First-principles data

pristine MgO(100) after adsorption of 17.0 HF/nm², lateral cell area of 1.41 nm²
functional: r2SCAN+rVV10
remark: a rebuilt layer, which a real surface needn't reach; from a provisional projection
mean ICOHP of the intact back bonds to Mg before the modification (surface O bonded to 1 H of the added atoms): -1.41 eV
mean ICOHP of the intact back bonds to Mg after the modification (surface O bonded to 1 H of the added atoms): -1.24 eV